First-principles data

formula; space group; case; theory; result; experimental value
ordered Hf3Zr0.5Ti0.5CN3; No. 6; -; GGA-PBE; "lattice constant a 5.586 Å; lattice constant b 3.222 Å; lattice constant c 10.65 Å"; -
ordered InP0.5As0.5; No. 156; Si incorporated on the As sublattice (site 3 of 3), Si doping level: 16.7%; r²SCAN; "lattice constant a 4.230 Å; lattice constant c 20.93 Å; mean distance from the doped site to its 4 nearest neighbours 2.627 Å; change in volume per atom -0.205 %"; -
Si6C3SnGe2; Cm; -; GGA-PBE; "lattice constant a 6.252 Å; lattice constant b 10.83 Å; lattice constant c 6.330 Å; density 3.844 g/cm³; mean distance to the nearest neighbour 2.067 Å; β of the conventional cell 109.2 °"; -
GaAl5N6; P31m; -; GGA-PBE; "lattice constant a 5.442 Å; lattice constant c 5.061 Å; density 3.693 g/cm³; mean distance to the nearest neighbour 1.907 Å; shortest distance between two atoms 1.894 Å"; -
CsCl-type iron rhodium; -; Au incorporated on the Rh sublattice, site fraction 1/16; GGA-PBEsol; "lattice constant a 2.970 Å; mean distance from the doped site to its 8 nearest neighbours 2.620 Å; change in volume per atom 0.738 %"; -
As1 Li1 Rh2; No. 225; -; r²SCAN; "lattice constant a 5.884 Å; density 9.380 g/cm³; mean distance to the nearest neighbour 2.548 Å; shortest distance between two atoms 2.548 Å"; -
ordered Si0.5Sn0.5; No. 119; -; GGA-PBEsol; "lattice constant a 4.210 Å; lattice constant c 18.05 Å"; -
cadmium gallium selenide; No. 5; (110) biaxial strain, ε_∥ = +1.5%; GGA-PBE; "lattice constant a 8.227 Å; lattice constant b 11.14 Å; lattice constant c 5.883 Å"; -
Ga1 In1 O3; No. 155; -; GGA-PBEsol; "lattice constant a 5.284 Å; lattice constant c 13.91 Å"; -
L10 NiFe; -; (001) biaxial strain, ε_∥ = +0.75%; GGA-PBEsol; "lattice constant a 2.502 Å; lattice constant c 3.484 Å"; unstrained NiFe (tetrataenite, P4/mmm): a = 2.533, c = 3.582 Å (X-ray diffraction)
ordered W0.5Mo0.5SeTe; No. 31; -; r²SCAN+D3(BJ); "lattice constant a 3.398 Å; lattice constant b 6.120 Å; lattice constant c 13.45 Å; density 8.227 g/cm³; mean distance to the nearest neighbour 2.612 Å; mean spacing of the layers 6.724 Å"; -
Cd6 S1 Se5; No. 146; -; r²SCAN; "lattice constant a 7.463 Å; lattice constant c 21.08 Å"; -
Ga2 In1 N6 Sc3; No. 156; O incorporated on the N sublattice (site 5 of 6), site fraction 1/24; r²SCAN; "lattice constant a 3.149 Å; lattice constant c 15.26 Å; mean distance from the doped site to its 6 nearest neighbours 2.263 Å; change in volume per atom 0.055 %"; -
Bi1 Sb1 Te3; No. 156; -; r²SCAN+D3(BJ); "lattice constant a 4.337 Å; lattice constant c 31.11 Å"; -
sodium zinc antimonide; No. 129; Cu incorporated on the Zn sublattice, site fraction 1/8; r²SCAN; "lattice constant a 4.376 Å; lattice constant c 7.481 Å; mean distance from the doped site to its 4 nearest neighbours 2.732 Å; change in volume per atom -1.532 %"; -
ordered Hf0.25Zr0.5Ti0.25N; No. 65; C incorporated on the N sublattice (next to 2 Hf, 2 Ti and 2 Zr), C doping level: 12.5%; GGA-PBE; "lattice constant a 6.391 Å; lattice constant b 9.060 Å; lattice constant c 3.207 Å; mean distance from the doped site to its 6 nearest neighbours 2.231 Å; change in volume per atom 0.868 %"; -